compound; space group; case; theory; result
orthorhombic ordered Sb₂S₁.₅Te₁.₅; Immm; under 4 GPa; LDA; volume per atom 24.0 Å³/atom
cubic Cs₂LiSbI₆; Fm3̄m; (001) biaxial strain, ε∥ = +1.5%, ε⊥ = 0; HSE06@PBE; calculated direct band gap 2.887 eV
monoclinic ordered Mg₀.₃₇₅Zn₀.₆₂₅S₀.₁₂₅Se₀.₈₇₅; Pm; (010) biaxial strain, ε∥ = +3%, ε⊥ = 0; PBE; "hole effective mass (harmonic mean over directions) 0.305 m₀; elastic strain energy 15.50 meV per atom; mean biaxial stress (tension positive) 3.308 GPa"
trigonal PdPt₂; P3̄m1; -; LDA; "DOS within ~0.2 eV of EF 1.915 states/eV per atom; Fermi velocity averaged over the Fermi surface 3.358 10⁵ m/s"